We ran SOGGA on Ca4ClIN2 (11-20) (R-3m) (3.7 Å thick) and found that its computed E_g is 1.25 eV.
When a slab model of the (110) surface of AuSc (approximately 14 Å thick, with Mn on the outermost Sc sites) is calculated with DFT-PBEsol, the computed E_g is 0.00 eV.
We ran r2SCAN+D4 on CaHgP2Sr (1 0 0) (Cmc2_1) (8.5 Å thick) and found that its computed E_g is 1.04 eV.
When the (010) surface of Pb6S2SeTe3 (C2/m) (13.2 Å film) is calculated with DFT (LDA), the computed E_g is 0.90 eV.
When the (100) surface of HfZrNb2Si2 (I4mm) (5.7 Å film) is calculated with hybrid DFT (HSE06), the computed E_g is 0.00 eV.
When MoNb5Ti2 (1 0 0) (I4/mmm) (11.4 Å thick) is calculated with r2SCAN+D3(BJ)-ATM, the computed E_g is 0.00 eV.
We ran GAM on CdH3I3S (P1) and found that its computed E_g is 2.29 eV.
We ran DFT (r2SCAN) on CrFe3Nb2 (10-10) (P6_3/mmc) (8.3 Å thick) (remark: doubtful) and found that its computed E_g is 0.00 eV.
When CsN4NbRbV (F-43m) is calculated with hybrid DFT (HSE06), the computed E_g is 1.83 eV.
We ran DFT (r2SCAN) on Co2NiPd2 (11-20) (R3m) (6.5 Å thick) and found that its computed E_g is 0.00 eV.
When Mg4STe4Zn (P1) is calculated with DFT (LDA), the computed E_g is 2.09 eV.
We ran hybrid DFT (HSE06) on Ba4CaO6Sr (C2/m) and found that its computed E_g is 3.44 eV.
When a slab model of the (0001) surface of Ca (roughly 13 angstroms thick) is calculated with DFT (r2SCAN), the computed E_g is 0.00 eV.
When the (11-20) surface of Ag6Cu (R-3) (7.5 Å film) is calculated with DFT (LDA), the computed E_g is 0.00 eV.
When GaNiPt (C2/m) is calculated with hybrid DFT (HSE06), the computed E_g is 0.00 eV.
When InLa8Mg2 (0 0 1) (C2/m) (22.8 Å thick) is calculated with hybrid DFT (HSE06), the computed E_g is 0.00 eV.
We ran TPSSh on AlAs3BGa (Imm2) and found that its computed E_g is 1.28 eV.
We ran DFT-PBEsol on Bi4CdGa4S (0 1 0) (R3m) (6.6 Å thick) and found that its computed E_g is 0.15 eV.
When L12 Pt3In (Pm-3m) is calculated with hybrid DFT (HSE06), the computed E_g is 0.00 eV. Experimentally, Pt3In (Pm-3m) has a band gap of 0 eV (Cu3Au type, a metal, no gap).
When HfN4Nb2Zr (11-20) (P3m1) (6.1 Å thick) is calculated with r2SCAN+D3(BJ)-ATM, the computed E_g is 0.00 eV.
We ran HSEsol on Cd2Pb2Se5Sn (1 0 0) (R-3m) (10.7 Å thick) and found that its computed E_g is 0.49 eV.
We ran DFT-PBEsol on Cl6CrNaTl2 (P-3m1) and found that its computed E_g is 1.71 eV.
When Pb2SrTe3 (11-20) (P-3m1) (6.9 Å thick) is calculated with HLE16, the computed E_g is 0.86 eV.
We ran hybrid DFT (HSE06) on Hf2Mg2Pt3 (10-11) (R-3m) (3.9 Å thick) and found that its computed E_g is 0.00 eV.